Computed values

Task: estimate the rev-vdW-DF2 with HSE06 band edges result for a Zr atom occupying a Zn lattice site in ordered inverse spinel Zn2SnO4 [No. 91] (at the 4a Wyckoff position, CN = 6 (O), d_avg = 2.13 Å, Δμi = 0 for all exchanged species, referenced to the pure elements) (remark: not checked against measurements).
Answer: ΔHf (EF = E_VBM + Eg/2) -5.96 eV and favoured charge state with the Fermi energy at the middle of the band gap 2 e

Task: estimate the r2SCAN+rVV10//rev-vdW-DF2 result for SiH3SiH2SiH2 adsorbed on Si-terminated tetragonal MoSi2(112) precovered with 2.4 (CH3)3CN per nm² (slab cell with a surface area of 1.65 nm²) (remark: the same calculation in rev-vdW-DF2 missed its lab check on clean surfaces).
Answer: E_form using SiH4 gas and H2 gas as references -0.46 eV

Q: What does DFT-r2SCAN give for a Re atom occupying a Ga lattice site in wurtzite GaN (q = 0) (remark: such values missed their lab check, which had only other elements)?
A: The initial-state Ga 2p BE shift vs. the perfect crystal (avg. of 3 atoms, 3.1 Å from defect center) is -0.01 eV, the initial-state Ga 2p BE shift vs. the perfect crystal (avg. of 6 atoms, 3.2 Å from defect center) is 0.01 eV, the initial-state Ga 2p BE shift vs. the perfect crystal (avg. of 2 atoms, 3.3 Å from defect center) is -0.08 eV and the Ga 2p EB(defective) − EB(pristine) in the initial-state picture for an atom 5.0 Å from the defect centre is 0.14 eV.

Q: What does PBEsol on HSE06 geometries give for Mo on Si's site in 4H-SiC [P63mc] (4H polytype, charge 0, spin 1, on the quasi-cubic site of Si, about C3v symmetry, nucleus: Si with 4 C at 1.86 to 1.89 Å, 3.12 Å from the atom with the most spin, mean of 9 alike) (remark: the isotropic part lacks core polarization)?
A: The isotropic part of the ²⁹Si hyperfine tensor is -27.0 MHz and the anisotropic part b of the silicon-29 hyperfine interaction (where A∥ = a + 2b) is -1.54 MHz.